Computed values

1. MgWO4 (No. 215): r²SCAN self-trapping energy E_ST of a hole 0.40 eV, self-trapped hole level depth 1.58 eV
2. BaPb3S4 (No. 221): r2SCAN+rVV10 volume 27.8 Å³/atom
3. KNb13O33 (No. 1): r²SCAN bulk elastic modulus 160 GPa
4. PbSiO4 (I41/amd): HSE computed electronic band gap 2.00 eV